DFT results

Task: estimate the r²SCAN result for Li2Co5GeB2 (space group P4/mbm, tetragonal).
Answer: shear modulus G 88 GPa and Young's modulus of elasticity 222 GPa

Q: What does G0W0 with spin-orbit coupling give for Ba2Ca2Sb2O (space group I4/mmm)?
A: The theoretical energy band gap is 1.16 eV.

Task: estimate the r²SCAN result for Ag2HgSiSeS3 (space group Pmn21).
Answer: volume per atom 23.1 A^3/atom

Task: estimate the r²SCAN result for Cu2SnTe2S (space group Cmc2_1, orthorhombic).
Answer: theoretical density 5.76 g/cm³, decomposition energy (negative if stable) 59 meV per atom, cohesion energy 3.30 eV atom⁻¹ and density of states at the Fermi level 0.05 per eV per atom

Task: estimate the r²SCAN result for Li5Ni2Fe5O12 (space group C2).
Answer: total magnetic moment per atom 0.38 Bohr magnetons per atom

Q: What does r²SCAN give for a (1 1 1) slab of Li2BiS3 (space group P-1, triclinic)?
A: The surface energy σ is 0.32 J/m2.

Task: estimate the HSE result for CsCrV2O7 (space group P2/c).
Answer: theoretical energy band gap 3.20 eV

Task: estimate the r²SCAN result for Fe2Co5Si (space group P4/mmm, tetragonal).
Answer: site magnetic moment (max.) 3.04 μB, saturation magnetic polarisation J_s 1.89 T, unsigned degree of spin polarisation at E_F 58 % and ferromagnetic stabilization energy relative to the lowest competing magnetic order 138 meV per magnetic atom